DFT results

Within optB88-vdW, As incorporated on the S sublattice (AsS) in Hg2STe in No. 115 ((001)-oriented, in-plane biaxial strain of -0.5%, 1 of 8 sites doped) is found to have a calculated occupied-unoccupied gap of 0.000 eV.

C incorporated on the N sublattice (CN) in rocksalt scandium mononitride in No. 225 (1/16 substitution) was studied in LDA (remark: doubtful: the moment doesn't fit the electron count, so bands are partly filled on this k-mesh), where its calculated occupied-unoccupied gap equals 0.000 eV.

arsenic tritelluride in No. 12 was studied in HSE06@PBE (remark: doubtful), where its calculated occupied-unoccupied gap equals 0.700 eV.

B incorporated on the C sublattice (BC) (site 3 of 4) in 8H-silicon carbide (12.5% B-doped) was studied in HSE06, where its calculated occupied-unoccupied gap equals 0.000 eV.

Within GFN1-xTB (tight binding), As incorporated on the Ge sublattice (AsGe) (next to 3 Ge and 1 Si) in SiGe in No. 11 (biaxial ε∥ = -1.2% in (001) ({110} in cubic indices), 1/16 substitution) is found to have a calculated occupied-unoccupied gap of 0.000 eV.

In incorporated on the Zn sublattice (InZn) (site 5 of 6) in Zn6S5Te in No. 8 (1/12 substitution) was studied in HSEsol, where its calculated occupied-unoccupied gap equals 0.000 eV.

SnSi2CGe2 in No. 156 was studied in HSE06, where its calculated occupied-unoccupied gap equals 0.079 eV.

Within LDA, Se incorporated on the Te sublattice (SeTe) (3-fold site) in rhombohedral antimony(III) telluride in No. 166 (1/21 substitution) is found to have a calculated occupied-unoccupied gap of 0.102 eV.

Within vdW-DF, a neutral Mo vacancy (next to 6 S) in WMo2S4Se2 in P3m1 (36-atom cell) (remark: doubtful: the moment doesn't fit the electron count, so bands are partly filled on this k-mesh) is found to have a calculated occupied-unoccupied gap of 0.000 eV.

Si incorporated on the Ga sublattice (SiGa) (site 5 of 8) in Ga8Se5S3 in No. 156 (12.5% Si-doped) was studied in PBE+D3(BJ), where its calculated occupied-unoccupied gap equals 0.000 eV.

Within PBE+D3(BJ), Mg incorporated on the In sublattice (MgIn) (site 3 of 3) in In3Ga2AlSb6 in No. 156 (1/9 substitution) is found to have a calculated occupied-unoccupied gap of 0.000 eV.

Zr incorporated on the Hf sublattice (ZrHf) (next to 6 Se) in HfSeS in No. 164 (1/12 substitution) was studied in PBE+D3(BJ), where its calculated occupied-unoccupied gap equals 0.083 eV.

Within PBE+D3, S incorporated on the P sublattice (SP) in Al2NP in No. 160 (25% S-doped) is found to have a calculated occupied-unoccupied gap of 0.000 eV.

Cd substituting for Ag in BaAgAs in P63/mmc (1 in 8) was studied in optB86b-vdW, where its calculated occupied-unoccupied gap equals 0.000 eV.

Neutral interstitial Sb (Sb_i) in Ga3Sb2As in No. 44 (cell size N_atoms = 30) was studied in PBEsol, where its calculated occupied-unoccupied gap equals 0.000 eV.

Within HSE06@PBE, a neutral Sb antisite on the P site (SbP) in Al4PAsSb2 in No. 1 (cell size N_atoms = 32) is found to have a calculated occupied-unoccupied gap of 1.288 eV.